First-principles data

Crystal; System; Theory; Remark; Result
NiSi(010) (bare, space group Pnma, shortest axis b); "reaction HfCl4 → HfCl3* + Cl* at a full inhibitor layer of butanethiol (bound by BuSH → C4H9S* + H*; 4.4 per nm²), slab cell with a surface area of 1.13 nm²"; r2SCAN+rVV10; "not checked against measurements; other bonds change too; the slab has a lower form"; E(adsorbed products) − E(separated reactants) 0.19 eV
reaction Sc(acac)3* + H* → Sc(acac)2* + Hacac* on Al/Sc-terminated Al3Sc(111); Hacac: acetylacetone (enol), acac: acetylacetonate; rev-vdW-DF2; "this method missed its lab check; DFT didn't follow the whole path"; reaction barrier referenced to the separately adsorbed reactants 2.01 eV